DFT results

| Crystal | Case | Theory | Remark | Result |
|---|---|---|---|---|
| amorphous In-Ga-Zn oxide (In:Ga:Zn = 5:1:3) | Zn atom (bonded to 4 O; 3.82 Å from the defect) at an O vacancy (charge +2; the missing O was bonded to 3 In and 1 Zn; nearest metals Zn at 2.2 Å, In at 2.4 Å, In at 2.5 Å, In at 2.6 Å and In at 3.0 Å) | HSE06 on r²SCAN geometries | such values missed their lab check; a learned potential made the glass | C_Q(⁶⁷Zn) -20.9 MHz |
| amorphous Ga-Zn-O with Ga:Zn = 5:1 | Zn atom (bonded to 4 O; 2.93 Å from the defect) at an O vacancy holding two H (charge 0; as two H on metals; the missing O was bonded to 3 Ga; nearest metals Ga at 1.8 Å, Ga at 2.1 Å, Ga at 2.2 Å, Ga at 3.1 Å and Zn at 3.4 Å) | LAK on r²SCAN geometries | such values missed their lab check; a learned potential made the glass | C_Q(⁶⁷Zn) -17.6 MHz |
| amorphous Ga-Zn-O with Ga:Zn = 1:5 | Zn atom (bonded to 4 O; 3.03 Å from the defect) at interstitial H (charge -1; as a hydroxyl; nearest metals Zn at 2.4 Å, Zn at 2.5 Å, Zn at 2.6 Å, Zn at 2.6 Å and Zn at 2.8 Å) | LAK on r²SCAN geometries | such values missed their lab check; a learned potential made the glass; it may ionize in a larger cell; metals trap two of the electrons, and in HSE06 such forms are almost never as stable as charge +1; includes a lasting rearrangement of the glass; the sign means little, as η is near 1 | C_Q(⁶⁷Zn) 19.5 MHz |
| amorphous InGaZnO4 of low density (4.75 g/cm³) | Zn atom (bonded to 3 O and 1 H; to 4 O without the defect; 1.90 Å from the defect) at an O vacancy holding two H (charge 0; as two H on metals; the missing O was bonded to 1 In and 3 Zn; nearest metals Zn at 1.8 Å, In at 1.9 Å, Zn at 2.0 Å, Zn at 3.2 Å and Zn at 3.2 Å) | HSE06 on r²SCAN geometries | such values missed their lab check; a learned potential made the glass; includes a lasting rearrangement of the glass | C_Q(⁶⁷Zn) -43.8 MHz |
| amorphous In-Zn-O with In:Zn = 2:1 | Zn atom (bonded to 4 O at 1.91 to 2.06 Å) (the lower in coupling of 2 such), defect-free, quenched sample 5 | DFT-r2SCAN | such values missed their lab check; a learned potential made the glass | C_Q(⁶⁷Zn) -22.3 MHz; asymmetry parameter η of the electric field gradient tensor 0.08 |
| amorphous oxide with a metal composition of In:Ga:Zn = 1:2:1 | Zn atom (bonded to 4 O; to 5 O without the defect; 3.49 Å from the defect) at an O vacancy (charge 0; the missing O was bonded to 1 In, 1 Ga and 1 Zn; nearest metals In at 1.3 Å, Ga at 1.7 Å, Zn at 3.2 Å, In at 3.4 Å and Zn at 3.5 Å) | LAK on r²SCAN geometries | such values missed their lab check; a learned potential made the glass; includes a lasting rearrangement of the glass | C_Q(⁶⁷Zn) 13.6 MHz |
| amorphous Ga-Zn-O with Ga:Zn = 1:1 | Zn atom (bonded to 4 O; 3.65 Å from the defect) at interstitial H (charge -1; as H on metal; nearest metals Zn at 1.6 Å, Zn at 1.8 Å, Ga at 2.9 Å, Zn at 3.2 Å and Zn at 3.3 Å) | LAK on r²SCAN geometries | such values missed their lab check; a learned potential made the glass; usually not the lowest form at this charge | C_Q(⁶⁷Zn) 20.5 MHz |
| amorphous oxide with a metal composition of In:Ga:Zn = 3:1:1 | Zn atom (bonded to 4 O; 2.28 Å from the defect) at interstitial H (charge -1; as a hydroxyl; nearest metals Zn at 2.3 Å, In at 2.5 Å, Zn at 2.5 Å, In at 2.7 Å and In at 3.0 Å) | LAK on r²SCAN geometries | such values missed their lab check; a learned potential made the glass; metals trap two of the electrons, and in HSE06 such forms are almost never as stable as charge +1; the sign means little, as η is near 1 | C_Q(⁶⁷Zn) 12.1 MHz |
| amorphous oxide with a metal composition of In:Ga:Zn = 2:1:3 | Zn atom (bonded to 4 O; 3.54 Å from the defect) at an O vacancy (charge +2; the missing O was bonded to 2 Ga and 2 Zn; nearest metals Ga at 2.1 Å, Zn at 2.2 Å, Zn at 2.4 Å, Ga at 2.4 Å and Zn at 3.2 Å) | HSE06 on r²SCAN geometries | such values missed their lab check; a learned potential made the glass | C_Q(⁶⁷Zn) -28.0 MHz |
| amorphous In-Ga-Zn oxide (In:Ga:Zn = 5:1:6) | Zn atom (bonded to 4 O; 3.98 Å from the defect) at interstitial H (charge -1; as a hydroxyl; nearest metals Zn at 2.4 Å, Zn at 2.4 Å, Zn at 2.4 Å, Ga at 2.6 Å and In at 2.7 Å) | HSE06 on r²SCAN geometries | such values missed their lab check; a learned potential made the glass; it may ionize in a larger cell; metals trap two of the electrons, and in HSE06 such forms are almost never as stable as charge +1; includes a lasting rearrangement of the glass | C_Q(⁶⁷Zn) -17.9 MHz |
| amorphous In-Zn-O with In:Zn = 1:5 | Zn atom (bonded to 4 O; 3.72 Å from the defect) at interstitial H (charge -1; as a hydroxyl; nearest metals Zn at 2.3 Å, Zn at 2.3 Å, Zn at 2.5 Å, Zn at 2.5 Å and In at 2.6 Å) | LAK on r²SCAN geometries | such values missed their lab check; a learned potential made the glass; it may ionize in a larger cell; metals trap two of the electrons, and in HSE06 such forms are almost never as stable as charge +1 | C_Q(⁶⁷Zn) 22.5 MHz |
| amorphous oxide with a metal composition of In:Ga:Zn = 1:4:1 | Zn atom (bonded to 4 O; 3.25 Å from the defect) at interstitial H (charge -1; as a hydroxyl; nearest metals Ga at 2.4 Å, Ga at 2.5 Å, Ga at 2.6 Å, Ga at 3.0 Å and In at 3.1 Å) | LAK on r²SCAN geometries | such values missed their lab check; a learned potential made the glass; metals trap two of the electrons, and in HSE06 such forms are almost never as stable as charge +1 | C_Q(⁶⁷Zn) -17.5 MHz |